Simulation summary

With DFT-r2SCAN, we obtain for the P(Te) defect in tetragonal La5InTe4 (I4/m) (1 in 16) a density of states within about 0.4 eV of the Fermi energy of 0.468 states/eV per atom. Calculations on monoclinic Fe4Pt4Pd2MnNi5 (P2/m) with DFT-r2SCAN yield a density of states within about 0.4 eV of the Fermi energy of 0.624 states/eV per atom, a spin polarization near the Fermi level of -57.34 %, a maximum spin magnetic moment on a single atom of 3.991 Bohr magnetons and a mixing energy relative to Fe2Pt2PdNi3 and Fe2Pt2PdMn3 in the C2/m structure of -7.192 meV/atom.